Computed values

NiAl [Pm-3m], diffusion of interstitial carbon, at the highest-energy saddle point for 3D diffusion, C coordinated by 2 Ni and 2 Al by r2SCAN meta-GGA -> shortest C-Ni distance 1.85 Å, shortest C-Al distance 1.92 Å, distance of C from the nearest ideal Ni site 1.58 Å, length of C's hop 1.43 Å